Simulation summary

cubic iron monosilicide (100) grown on cubic silicon(100) | r²SCAN+rVV10 | separation work: 3.22 J m⁻² | shortest film–substrate distance: 2.24 Å | interfacial dipole energy: -0.0909 eV
monoclinic strontium germanate (10-1) deposited on cubic lead selenide (111) | r²SCAN+rVV10 with HSE06 band edges | VBO (SrGeO$_3$ − PbSe): -3.77 eV | CBO (SrGeO$_3$ − PbSe): 1.19 eV
tantalum nitride (10-10) [P-6m2] grown on hexagonal LaGa$_2$(10-11), lattice match 4 | r²SCAN+rVV10 | separation work: 1.85 J m⁻² | shortest film–substrate distance: 2.00 Å | contact potential: 1.84 eV
rhombohedral Ca$_2$PI(0001) deposited on tetragonal hafnium oxide (101) | r²SCAN+rVV10 with HSE06 band edges | VBO (Ca$_2$PI − HfO$_2$): 2.62 eV | CBO (Ca$_2$PI − HfO$_2$): -1.36 eV